Calculated properties

* Si(111) whose top-layer Si atoms each carry one Cl, etch step (*Si)3SiCl + Br2(g) → (*Si)2SiBrCl + *SiBr (Br2 breaking the Si-Si back bond), 1.15 nm² supercell: ωB97M-V//r2SCAN+rVV10 (remark: not checked against measurements; an adsorbed atom ends beneath the surface) reaction energy relative to the separated reactants, at the most favorable site found 2.29 eV